Simulation summary

When KNaCuAsSe4 (I-4) is calculated with r2SCAN+rVV10, the G-modulus is 13 GPa and the Young's modulus is 33 GPa.
We ran r2SCAN+rVV10 on the (2 0 -1) surface of monoclinic Ag2Te17 (No. 5) and found that its surface energy per unit area is 0.24 J m-2.